bixbyite indium oxide, complex of a magnesium dopant on an indium site and a germanium dopant on an indium site, charge +1, spin 1/2, on the In site with 6 O at a mean 2.18 Å and the In site with 6 O at a mean 2.19 Å, about C1 symmetry, nucleus: In with 6 O at 2.14 to 2.27 Å, 4.59 Å from the atom with the most spin
functional: HSE06 hybrid DFT
remark: a lower, rearranged state exists; the isotropic part lacks core polarization
isotropic ¹¹⁵In hyperfine coupling a: -63.6 MHz
axial ¹¹⁵In hyperfine coupling b (A∥ = a + 2b): 3.66 MHz